Computed values

Compound  System  Method  Remark  Shortest N-H bond distance [Å]  N-H bond length (max) [Å]  d_N-N [Å]  H···A hydrogen-bond length (accepted from O) [Å]  H···acceptor distance of the hydrogen bond donated to O [Å]  z − z(top heavy atom of the adsorbate-free surface) [Å]
hydroxylated α-cristobalite SiO2(101) (single silanols, 4.9 OH/nm²)  N atom (in H5N2Si; bonded to 2 H and N; accepting an H bond from O, donating an H bond to O) of the adsorbed product of the step O-SiH3* + N2H4 → O-SiH2(NHNH2)* + H2 (earlier: SiH3(NiPr2) binds at O-H and loses NiPr2 as HNiPr2), coverage 0.61 × 10¹⁴ cm⁻²  r²SCAN+rVV10  the product may have lower forms  1.01  1.02  1.43  1.71  2.27  1.6